Q: What does optB88-vdW//rev-vdW-DF2 give for Si3H8* → SiH3SiH2SiH2* + H* on CoSi(100) (Co/Si-terminated) with 3.2 nm⁻² of preadsorbed N,N'-dimethylacetamidinate (1.56 nm² cell, Me-amd: N,N'-dimethylacetamidinate) (remark: the same calculation in rev-vdW-DF2 missed its lab check on clean surfaces' barriers; the layer has a lower arrangement that the search missed)?
A: The energy of the transition state relative to the gas-phase reactant is -0.33 eV.

Q: What does transition-state theory on rev-vdW-DF2//r²SCAN+rVV10 give for the reaction O-H* + HfCp(NMe2)3 → O-Hf(C5H5)(NMe2)2* + HNMe2 (first ligand exchange) on hydroxylated m-ZrO2(-111) slab carrying 4.5 bridging OH groups per square nanometre (1.33 nm² cell) (remark: r2SCAN+rVV10 missed its lab check on barriers)?
A: The log10 of the rate constant of crossing the barrier in s⁻¹ (from the adsorbed state, 100 °C) is 10.3, the log10 of the rate constant of crossing the barrier in s⁻¹ (from the adsorbed state, 200 °C) is 10.9, the log10 of the rate constant of crossing the barrier in s⁻¹ (from the adsorbed state, 300 °C) is 11.3 and the log10 of the rate constant of crossing the barrier in s⁻¹ (from the adsorbed state, 400 °C) is 11.6.

Q: What does RPBE//rev-vdW-DF2 give for the surface reaction MoI4* + SiCl3* → MoI3* + SiCl3I* on the mixed Mo/Si-terminated (110) surface of tetragonal MoSi2?
A: The activation barrier from the separately adsorbed reactants is 0.99 eV.

Q: What does PBEsol on HSE06 geometries give for Mg on Al's site next to interstitial H in wurtzite AlN (P63mc) (charge +1, spin 1/2, about Cs symmetry, nucleus: N with 3 Al at 1.91 Å and 1 Mg at 2.23 Å, with the most spin)?
A: The isotropic ¹⁴N hyperfine coupling a is 7.29 MHz, the axial ¹⁴N hyperfine coupling b (A∥ = a + 2b) is 16.3 MHz, the quadrupole coupling eQVzz/h of ¹⁴N is 2.62 MHz and the net spin on the atom (in its Voronoi cell) is 0.351 electrons.

Task: estimate the HSE06//r²SCAN+rVV10 result for a rearranged configuration of a-Ta2O5 with surface OH after HCl adsorption at 0.8 molecules/nm² (1.27 nm² cell) (remark: one patch of a glass that a learned potential made; the starting surface has a lower form).
Answer: highest occupied level of the slab's upper half (relative to vacuum) -7.60 eV and lowest unoccupied level of the slab's upper half (relative to vacuum) -3.10 eV

Task: estimate the r²SCAN on HSE06 geometries result for N on O's site next to Sr on La's site in hexagonal La2O3 (P-3m1) (charge +3, spin 1/2, on the O site with 4 La at a mean 2.39 Å, about C1 symmetry, nucleus: La with 6 O at 2.34 to 2.64 Å and 1 N at 3.29 Å, 3.29 Å from the atom with the most spin) (remark: the isotropic part lacks core polarization).
Answer: isotropic ¹³⁹La hyperfine coupling a 8.75 MHz and axial ¹³⁹La hyperfine coupling b (A∥ = a + 2b) 1.99 MHz

Task: estimate the r²SCAN result for a Ga atom (bonded to 5 O; 3.31 Å from the defect) at interstitial H (charge +1; as a hydroxyl; nearest metals Ga at 2.4 Å, Ga at 2.5 Å, Ga at 2.5 Å, Zn at 2.6 Å and In at 3.1 Å) in amorphous indium gallium zinc oxide with an atomic ratio of In:Ga:Zn = 1:3:2 (remark: such values missed their lab check; a learned potential made the glass).
Answer: quadrupole coupling C_Q of ⁷¹Ga 9.5 MHz and field-gradient asymmetry η 0.64

Task: estimate the HSE result for a Re dopant on a Si site in 4H-silicon carbide (4H polytype, charge 0, spin 1/2, on the hexagonal site of Si, about Cs symmetry, nucleus: Si with 4 C at 1.88 to 1.89 Å, 3.13 Å from the atom with the most spin) (remark: a mean over unlike nuclei or directions; the isotropic part lacks core polarization).
Answer: isotropic ²⁹Si hyperfine coupling a -50.3 MHz and axial ²⁹Si hyperfine coupling b (A∥ = a + 2b) -3.33 MHz

Q: What does HSE06 on r²SCAN geometries give for an O atom (bonded to 4 Zn; 2.98 Å from the defect) at interstitial H (charge -1; as H on metal; nearest metals Zn at 1.6 Å, Zn at 1.7 Å, Zn at 3.1 Å, Zn at 3.5 Å and Ga at 3.5 Å) in amorphous oxide of Ga and Zn in the atomic ratio 1:5 (remark: such values missed their lab check; a learned potential made the glass; usually not the lowest form at this charge; includes a lasting rearrangement of the glass)?
A: The quadrupole coupling C_Q of ¹⁷O is -2.20 MHz.

Q: What does BEEF-vdW on rev-vdW-DF2 geometries give for an ordered monolayer of the amine C4H11N (R-NH2 → RNH2*, R = butyl) on bare CoSi2(111), ending in a Si-Co-Si trilayer (3.28 molecules per nm², 2 per cell) (remark: this kind of calculation missed its lab check; such changes were mostly too negative; not every molecule is bonded to the surface)?
A: The change in work function on coating is -2.14 eV.

Q: What does HSE06-D3(BJ)//r²SCAN+rVV10 give for the etch reaction CoCl2(s) + 2 N2H4(g) → CoCl2(N2H4)2(g) of bulk solid CoCl2 (R-3m) (remark: only r2SCAN+rVV10 has a lab check's verdict; another spin state is close in energy)?
A: The overall reaction energy per atom removed is -0.15 eV.

Task: estimate the r²SCAN result for a Zn atom (with a share of the trapped electrons; neighbours O at 1.97, 2.01 and 2.49 Å; nearest metal Ga at 2.58 Å; 1.67 Å from the defect) at an O vacancy with one H 2.2 Å away (charge -1; as H on metal; the missing O was bonded to 2 Ga and 1 Zn; the metals nearest to the vacant site are Ga at 1.6 Å, Zn at 1.7 Å, Ga at 2.7 Å, Zn at 3.1 Å and Zn at 3.2 Å) in amorphous indium gallium zinc oxide with an atomic ratio of In:Ga:Zn = 1:1:2 (remark: such values missed their lab check; a learned potential made the glass; metals trap two of the electrons, and in HSE06 such forms are almost never as stable as charge +1; includes a lasting rearrangement of the glass; the sign means little, as η is near 1).
Answer: quadrupole coupling C_Q of ⁶⁷Zn 28.8 MHz and field-gradient asymmetry η 0.91

Q: What does rev-vdW-DF2//r²SCAN+rVV10 give for the ligand transfer O* + PF5 → O-PF4* + F*, which hands F to a top Mg atom (originally bonded to 5 O) on pristine MgO(100) surface (1.41 nm² cell) (remark: not checked against measurements; includes a rearrangement of the surface)?
A: The reaction energy (from the separated reactants to the product) is -0.45 eV.

Task: estimate the r²SCAN+rVV10 result for wurtzite AlN with Sr on 8.33% of the cation sites and Ti on 8.33% of the cation sites (stress-free, one quasi-random Al40Sr4Ti4N48 cell, uniform polarization reversal through the layered hexagonal structure) (remark: this method missed its lab check; real films switch at far lower fields).
Answer: intrinsic coercive field from the path's steepest slope (forward) 29.5 MV/cm and intrinsic coercive field from the path's steepest slope (backward) 28.6 MV/cm

Q: What does r²SCAN-D4/SMD//B3LYP-D4 give for aqueous-phase scission of the indium–oxygen bond in InF2(H2O)-OIn(OH)2(H2O) (a molecular model for In2O3) by the F⁻ ion (3 further explicit waters, etchant at 1 mol/L, an alternative to the lowest path found, a path on which the metal first binds the new group) (remark: this method missed its lab check; the metal has fewer neighbors than in many solids, so may react far more easily than its film; the metal may hold too few waters; ωB97M-V's barriers on metals are below measured ones; forms with a further bridge, which can be much lower, were left out)?
A: The Gibbs energy barrier at 25 °C (largest rise from the reactants or any minimum reached first) is 58.4 kJ/mol.

Q: What does r²SCAN give for regular Si-O bonding site near the all-amorphous interface of HfO2 on SiO2 (1.3 Å into the amorphous SiO2 from interface 1, total charge 0, reaction: among the atoms of Si-O + NH3, a step that breaks Hf-O, Hf-O, Si-O, Si-N and N-H and forms Si-N and O-H) (remark: one path at one site in one model; may include a change elsewhere in the stack; not checked against measurements)?
A: The energy of the initial state relative to the neutral site alone and NH3 in the gas is 0.17 eV and the energy of the final state relative to the neutral site alone and NH3 in the gas is 0.64 eV.

Q: What does CCSD(T)//ωB97X-D3(BJ) give for the gas-phase reaction Mo(CH3O)F5 + CH3OH → Mo(CH3O)2F4 + HF (remark: the same calculation in ωB97M-V missed its lab check on transition metals' reaction enthalpies)?
A: The reaction enthalpy at 298 K is -37.7 kJ/mol.

Q: What does r²SCAN on HSE06 geometries give for the Be-vacancy pair (Be_B–V_B) in h-boron nitride (at the measured lattice, charge -1, spin 1/2, about C1 symmetry, nucleus: N with 2 B at 1.39 to 1.41 Å, with the most spin) (remark: in a test radical the isotropic part was over 25% off the all-electron value)?
A: The isotropic ¹⁴N hyperfine coupling a is 86.4 MHz and the axial ¹⁴N hyperfine coupling b (A∥ = a + 2b) is 40.3 MHz.

Task: estimate the r²SCAN ΔSCF on HSE06 geometries result for an O atom (bonded to 1 Al at 1.73 Å, 1 Zn at 1.94 Å and 1 In at 2.06 Å; 2.8 Å from the defect's centre; 0.2 Å into the amorphous In3GaZn2O8 from the interface) at an O vacancy with added H (charge +1; 0.8 Å into the amorphous In3GaZn2O8 from the interface) in a stack of amorphous Al2O3 on amorphous In3GaZn2O8 (remark: atoms' shifts narrowly missed their lab check; one small model of the interface).
Answer: core-level O 1s binding-energy shift (relative to the mean line inside the amorphous In3GaZn2O8 without the defect) 0.95 eV

Q: What does DD-RSH-CAM give for a Ca dopant on a Hf site in ordered Hf0.5Zr0.5O2 (P21) (an ordered alloy) (remark: a further charge may be stable)?
A: The highest stable charge is 0.00 e and the lowest stable charge is -2 e.

Task: estimate the r²SCAN+rVV10 result for Pca2₁ HfO2 with 6.25% Sc on cation sites, compensated by vacancies on 1.56% of O sites ((111) film at +1% biaxial strain, one quasi-random Hf30Sc2O63 cell).
Answer: effective coordination number of Sc 6.1

Q: What does rev-vdW-DF2 give for Rh(CH2CHCH2)3 adsorbed on Rh(111) precovered with 1.9 CH2CHCH2 per nm² (1.57 nm² cell) (remark: this method missed its lab check on clean surfaces; it may split as it lands)?
A: The change in adsorption energy from the clean surface (positive if weaker) is 0.29 eV.

Q: What does HSE06 on r²SCAN geometries give for Si3Ge (P-4m2) with Mn on 2.08% of the Si sites (7.5×10²⁰ cm⁻³) (ordered alloy, periodic array of neutral dopants, site beside 2 Si and 2 Ge, at the undoped r2SCAN lattice, site symmetry mm2, no spin-orbit coupling) (remark: not checked against measurements; another form is close in energy, and other methods may prefer it; its carriers are neither clearly free nor bound; the valence band edge is ill-defined)?
A: The shift on doping of the lowest level into which the valence band edge splits (majority spin) is -0.581 eV, the spectral weight of the lowest level into which the valence band edge splits (majority spin) is 16 %, the shift on doping of the second-lowest level into which the valence band edge splits (majority spin) is -0.432 eV, the spectral weight of the second-lowest level into which the valence band edge splits (majority spin) is 23 %, the shift on doping of the third-lowest level into which the valence band edge splits (majority spin) is 0.477 eV and the spectral weight of the third-lowest level into which the valence band edge splits (majority spin) is 32 %.

Task: estimate the r²SCAN result for an O atom (bonded to 2 Ga and 2 Zn; 2.82 Å from the defect) at interstitial H (charge -1; as a hydroxyl; nearest metals Ga at 2.4 Å, Zn at 2.5 Å, Zn at 2.5 Å, Ga at 2.6 Å and Ga at 2.7 Å) in amorphous oxide of Ga and Zn in the atomic ratio 5:1 (remark: such values missed their lab check; a learned potential made the glass; metals trap two of the electrons; includes a lasting rearrangement of the glass; the sign means little, as η is near 1).
Answer: quadrupole coupling C_Q of ¹⁷O 3.02 MHz and field-gradient asymmetry η 0.99